With DFT (r2SCAN), we obtain for the (101̄2) surface of Ba₂Th₃CSb₃ (P6₃/mcm) (same orientation, cut at a different position) a surface energy of 0.57 J m-2.

With r2SCAN+rVV10, we obtain for LaSb3O6(PO4)2 (R-3m) a cell volume per atom of 14.3 Å3/atom.

With DFT (r2SCAN), we obtain for Pd2FeAl (I4/mmm) a maximum magnetic moment on an individual atom of 3.26 μ_B, a magnetic polarization J of 0.00 T, an absolute DOS spin polarization at EF of 0.00 % and an energy of the lowest non-ferromagnetic order relative to the ferromagnetic state of -21 meV per magnetic atom.

Calculations on the (110) surface of OsBe5 (F-43m) with DFT (r2SCAN) yield a surface energy of 2.11 J m-2.